{"formula": "hydroxylated α-Al2O3(0001) surface with 15.3 bridging OH groups per nm²", "case": "Al atom (bonded to C, and to 2 O of the surface) of intact adsorbed AlMe, adsorbed at a surface density of 0.73 × 10¹⁴ per cm²", "xc": "r2SCAN ΔSCF on r2SCAN+rVV10 geometries", "remark": "its lab check passed, but had no case like this; its calibration, in a metal, may not carry over; at best metastable, as a reacted form is lower; a bond of the surface opens", "Al 2p3/2 core-electron binding energy (CEBE) from the adsorbate-free substrate's vacuum level on a scale anchored to one measured line [eV]": 76.05}